Computed values

[RPBE//rev-vdW-DF2] surface reaction Mo(PF2)2(PF3)_ads → Mo(PF2)(PF3)_ads + PF2_ads over Mo(110) (remark: a ligand is bound by another atom than usual; further bonds break past the saddle): forward activation barrier from the adsorbed reactant = 0.60 eV
[rev-vdW-DF2] reaction Ru(CH2CHCHCH2)(PhEt)* → Ru(PhEt)* + CH2CHCHCH2* on Ru(0001) precovered with 7.5 H per nm², 1.59 nm² cell, PhEt: ethylbenzene (remark: this method missed its lab check on clean surfaces' barriers; the barrier may be far too high, as the path may not begin at the reactant's lowest pose; DFT didn't follow the whole path): forward activation barrier from the adsorbed reactant = 1.03 eV, ETS − E(gas-phase reactant) = -2.11 eV, ETS(covered) − ETS(clean), both relative to the gas phase = 0.76 eV